Nb7Ir [I4/mmm] by DFT-PBEsol -> bulk modulus K 210 GPa
MgTi2Mo intermetallic [P4/mmm, tetragonal] by SevenNet-0 (machine-learned potential) (remark: doubtful: it relaxed to a cell whose proportions differ from the given one's by over 8%) -> bulk modulus K 91 GPa
ZrWO4 [Pc] by PET-OMat-S (machine-learned potential) -> bulk modulus K 212 GPa
YZrCu2 intermetallic [Fm-3m, cubic] by hybrid DFT (HSE06) (remark: doubtful) -> bulk modulus K 86 GPa
cadmium lead tin selenide (CdPbSnSe3) [P3m1, trigonal] by PET-MAD-S 1.6 (machine-learned potential) -> bulk modulus K 54 GPa
Mg4Te3O [P-43m, cubic] by rVV10 -> bulk modulus K 46 GPa
WNi4 [I4/m] by DFT-PBEsol -> bulk modulus K 264 GPa
indium aluminum antimonide (In2Al3Sb5) [Imm2, orthorhombic] by PET-MAD-S 1.6 (machine-learned potential) -> bulk modulus K 47 GPa
CaGa2Se2Te2 [C2, monoclinic] by DFT-PBEsol -> bulk modulus K 17 GPa
TaAs [I41md], at 8 GPa by DFT-PBEsol -> bulk modulus K 225 GPa
SrCaTe2 [R-3m] by DFT (r2SCAN) -> bulk modulus K 37 GPa
cesium aluminum selenide (CsAlSe2) [C2/c, monoclinic] by DFT-PBEsol -> bulk modulus K 14 GPa